DFT results

When Al1 N1 Ti2 in P6_3/mmc, hexagonal is calculated with r2SCAN meta-GGA (remark: not checked against measurements), the a-axis Drude plasma energy squared is 17.3 eV² and the ħ²ω_p² (Drude, E ∥ c) is 11.8 eV².

When MoO2Cl2 adsorbed on a full inhibitor layer of pyrrole (bound by pyrrole + OH* → C4H4N* + H2O; 2.7 per nm²), less one molecule per cell, on amorphous Al2O3 with 7.2 OH per nm² (1.11 nm² cell) is calculated with rev-vdW-DF2//r²SCAN+rVV10 (remark: not checked against measurements; one patch of a glass that a learned potential made; the slab has a lower form), the non-dissociative adsorption energy (negative if bound) is -1.08 eV.

We ran r2SCAN meta-GGA on Mg substituting for Hf next to C substituting for O in Hf1 O4 Zr1 in Pc, monoclinic (polar orthorhombic phase, Hf and Zr in alternate (001) planes, charge +2, on the O site with 2 Hf at 2.04 to 2.13 Å and 1 Zr at 2.17 Å, atom: Mg with 6 O at 1.91 to 2.28 Å and 1 C at 2.34 Å, part of the defect) and found that its ground-state Bader charge of Mg is 1.68 e.

When AlMe2Cl adsorbed on chlorinated rutile TiO2(110), with 2.6 terminal Cl and 2.6 bridging Cl per nm² (molecular adsorbate, areal density 0.87 nm⁻²) is calculated with RPA@PBEsol//r²SCAN+rVV10 (remark: not checked against measurements; depends on the slab's thickness; counts from the monomer, though the vapour can be largely dimers; at best metastable, as a reacted form is lower in r2SCAN+rVV10), the ΔE_ads (negative means binding) is -1.39 eV.

We ran r²SCAN+rVV10 on wurtzite AlN alloyed with Ga and Lu at 4.17% and 4.17% of the cation sites, respectively (stress-free, Al44Ga2Lu2N48 SQS supercell, one configuration, monodomain) and found that its e33 (clamped-ion) is -0.47 C/m², its e33^int is 2.00 C/m² and its clamped-ion elastic constant C33 is 458 GPa.

When outward diffusion of O at the Ru/Si-terminated CsCl-type RuSi(110) surface (O areal density 1.4 nm⁻², from the energetically preferred site 2.15–4.3 Å below the surface to that in the top 2.15 Å) is calculated with rev-vdW-DF2 (remark: not checked against measurements), the ZPE-uncorrected overall barrier is 0.50 eV, the ZPE correction to the activation energy is -0.03 eV and the ν0(300 °C) is 8.1e+12 s⁻¹.

We ran HSE06 hybrid DFT on a Ti interstitial defect in Ga1 N1 (charge +2, spin 1, about C3v symmetry, nucleus: N with 4 Ga at 1.98 to 2.02 Å and 1 Ti at 2.34 Å, 2.34 Å from the atom with the most spin, mean of 3 alike) and found that its principal component of A(¹⁴N) with the smallest absolute value is 1.72 MHz, its ¹⁴N A-tensor eigenvalue of intermediate magnitude is 2.30 MHz, its A(¹⁴N) principal value (largest in magnitude) is 4.54 MHz and its core contribution to A_iso(¹⁴N) is -0.73 MHz.

When the removal of one surface atom as H2O(g) on hydroxylated hexagonal La2O3(0001) (rearranged, surface OH) with 5.0 HF/nm² adsorbed (1.20 nm² supercell) is calculated with HSE06//r²SCAN+rVV10 (remark: not checked against measurements; a rebuilt layer, which a real surface needn't reach; an upper bound), the energy of removal at the most favourable site found, using surface ligands where any are needed is 1.16 eV.

When the gas-phase protolysis TiI4 + H2O2 → Ti(OOH)I3 + HI is calculated with ωB97X-D3(BJ), the d(Ti-I) for the reacting bond of reactant 1 is 2.49 angstrom, the MBO(Ti–I) for the reacting bond in the first reactant is 1.33, the Hirshfeld charge q_Ti in reactant 1 is 0.17 e, the H–O bond length (reacting bond, second reactant) is 0.97 angstrom and the BO_Mayer(H–O) of the reacting bond in reactant 2 is 0.98.

We ran harmonic transition-state theory on RPBE//rev-vdW-DF2 on NH* + O* → OH* + N* on the Si-terminated PtSi(011) surface (b < a < c) (remark: the surface itself rearranges; the barrier may be too low, as DFT didn't follow the whole path) and found that its log10 of the forward rate constant in s⁻¹ at 200 °C, per site at unit coverages is 2.0, its log10 of the forward rate constant in s⁻¹ at 300 °C, per site at unit coverages is 3.9, its log10 of the forward rate constant in s⁻¹ at 400 °C, per site at unit coverages is 5.3 and its common logarithm of the rate constant of the back reaction in s⁻¹ per site, at 300 °C and unit coverages is 4.0.

We ran r2SCAN meta-GGA on N on O's site in amorphous In-Ga-Zn oxide (In:Ga:Zn = 3:1:1) (charge 0, with N bonded to In at 2.12 Å, In at 2.12 Å, In at 2.21 Å) (remark: a learned potential made the glass) and found that its Bader charge on that N atom is -1.08 e.

When Pd at a substitutional site in Rh is calculated with DFT (PBEsol) (remark: this method missed its lab check), the isotropic elastic dipole (positive for lattice expansion) is 1.9 eV.